- GaAlN2 (R-3m), at 6 GPa: DFT (PBE) calculated bandgap energy 2.56 eV